Simulation summary

Task: estimate the LAK on r2SCAN geometries result for an O atom (bonded to 4 In at 2.05 to 2.57 Å) in am-In2O3 (defect-free, quenched sample 6) (remark: such values missed their lab check; a learned potential made the glass).
Answer: ¹⁷O QCC (C_Q) 2.83 MHz

Q: What does CCSD(T)//ωB97X-D3(BJ) give for the gas-phase reaction e + CuCl(PF3) → Cu(PF3) + Cl⁺ + 2e (remark: not checked against measurements)?
A: The thermodynamic energy threshold E_thr at 0 K is 18.03 eV.

Task: estimate the LAK on r2SCAN geometries result for an In atom (bonded to 6 O; 3.01 Å from the defect) at interstitial H (charge +1; as a hydroxyl; nearest metals Zn at 2.5 Å, In at 2.8 Å, In at 2.9 Å, In at 3.0 Å and In at 3.0 Å) in In-Ga-Zn oxide (amorphous, 10:1:1 metal atomic ratio) (remark: such values missed their lab check, which had only other elements; a learned potential made the glass; the structure isn't a minimum in HSE06; includes a lasting rearrangement of the glass).
Answer: nuclear quadrupole interaction constant C_Q(¹¹⁵In) -166 MHz

Task: estimate the r2SCAN with semicore states result for a Zn atom (bonded to 4 O at 1.90 to 2.00 Å) in amorphous Ga-Zn oxide (Ga:Zn = 1:2) (defect-free, quenched sample 3) (remark: such values missed their lab check; a learned potential made the glass).
Answer: QCC C_Q for Zn-67 19.5 MHz

Task: estimate the ωB97M-V//ωB97X-D3(BJ) result for the reactant complex of the gas-phase abstraction Sc(Me-amd)3 + CH3 → Sc(CH3NC(CH2)NCH3)(Me-amd)2 + CH4 (doublet; Me-amd: N,N'-dimethylacetamidinate) (remark: not checked against measurements).
Answer: enthalpy at 298 K with respect to the infinitely separated reactants -10.1 kJ/mol

Task: estimate the HSE result for a P atom (bonded to 4 In at 2.60 to 2.69 Å; 2.6 Å from the defect's centre; 1.6 Å into the InP from the interface) at an In dangling bond (backed by two P and one O) (charge +1; 0.6 Å into the InP from the interface) in a stack of Al2O3 on the In-terminated InP(001) surface (remark: one small model of the interface; the defect has rebonded away from its first site).
Answer: ground-state intrinsic atomic orbital charge q_IAO of P -0.34 e

Q: What does PBEsol ΔSCF on HSE06 geometries give for an Al atom (bonded to 5 O at 1.80 to 2.08 Å; 1.9 Å from the defect's centre; 2.9 Å into the amorphous Al2O3 from the interface at the Ga face (0001) of Al0.25Ga0.75N) at an O vacancy (charge 0; 3.0 Å into the amorphous Al2O3 from the interface at the Ga face (0001) of Al0.25Ga0.75N) in a stack of Al2O3 on Al0.25Ga0.75N(0001) (remark: atoms' shifts narrowly missed their lab check; one small model of the interface; the glass has partly ordered; the frozen core made Al's shifts 12% off in test molecules; includes this model's interface dipole)?
A: The Al 2p binding energy shift referenced to the average in the interior of defect-free Al0.25Ga0.75N is -0.03 eV, the aluminum 2p chemical shift excluding final-state screening, referred to the average photoemission line inside the Al0.25Ga0.75N without the defect is -0.06 eV and the total Al 2p BE shift minus its initial-state part (ref. mean line inside defect-free Al0.25Ga0.75N) is 0.03 eV.

Q: What does r2SCAN+rVV10 give for one B atom on free-standing monolayer 1H-MoS2 with O in place of one S of the upper face (remark: not checked against measurements)?
A: The further energy gain over its best ordinary site (at a site where it displaces an atom of the sheet, at coarser settings) is 1.49 eV.

Task: estimate the rev-vdW-DF2 result for the band of the Si-N stretch of NH bonded to Mo and Si (mixed with the Mo-N stretch of NH bonded to Mo and Si; the higher in wavenumber of 2 such; one mode per cell) at the reacting site after the step N-H* + MoO2Cl2 → N-MoO2Cl* + HCl on Si(100)-(2×1), with one NH2 and one H on each dimer, and every NH2 on the same side of the row (1.2 nm² cell) (remark: the product may have lower forms).
Answer: harmonic wavenumber 824 cm⁻¹

Task: estimate the r²SCAN result for an Au substitutional on Zn (Au(Zn)) in zinc(II) oxide (net spin 1 μB at charge +2 and 0 μB at charge +1) (remark: one charge would lose its carrier to a band; depends on the cell's size; from an extrapolated curve; such values missed their lab check).
Answer: reorganisation energy λ for q = +2, starting at the q = +1 equilibrium geometry 0.26 eV and S (q = +2, from the q = +1 geometry) 7.0

Task: estimate the optB88-vdW//rev-vdW-DF2 result for Al(C2H5)2(dmap) adsorbed on Al-terminated Ni2Al3(10-11) (dmap: 1-dimethylamino-2-propoxide) (remark: the same calculation in rev-vdW-DF2 missed its lab check).
Answer: surface binding energy of the adsorbate, Eb (negative if bound) -2.06 eV and formation energy relative to Al(s), CH4(g), H2O(g), NH3(g) and H2(g) 3.40 eV

Q: What does r²SCAN give for an extra He atom in amorphous W2N (in one cell, at the most stable site, with nearby atoms N 2.17, N 2.31, N 2.31, N 2.42, W 2.69, W 2.87, W 2.93, W 2.96, W 3.02, W 3.05, W 3.06, W 3.11 Å away, without zero-point energy) (remark: not checked against measurements; a learned potential made the glass)?
A: The E_sol at the most favorable site per atom, from gaseous He is 0.83 eV.